Simulation summary

With PBE, we obtain for VNbCN (space group P-6m2) a formation enthalpy of -0.69 eV per atom. Calculations on ordered InSe0.75S0.25 (space group P3m1) with PET-MAD-S 1.6+D3(BJ) (machine-learned potential) yield a formation enthalpy of -0.69 eV per atom. With PBEsol, we obtain for intermetallic RhPtCuAl3 (space group Pmmm) a formation enthalpy of -0.44 eV per atom. Calculations on SnSb7 (space group R-3) with RPBE yield a formation enthalpy of 0.12 eV per atom. With PBEsol, we obtain for NbV3Se8 (niobium vanadium selenide) (space group C2/m) a formation enthalpy of -0.65 eV per atom. Calculations on intermetallic MnCo2 (space group P-3m1) with PBE yield a formation enthalpy of 0.10 eV per atom. Calculations on AlP (aluminum phosphide) (space group P-6m2) with MACE-MPA-0 (machine-learned potential) yield a formation enthalpy of -0.16 eV per atom. As measured, AlP (F-43m) has a formation enthalpy of -166.5 kJ/mol (single crystal, 298 K). Calculations on intermetallic Ti12Cd2TlSn (space group P-6m2) with MACE-MPA-0 (machine-learned potential) yield a formation enthalpy of -0.06 eV per atom.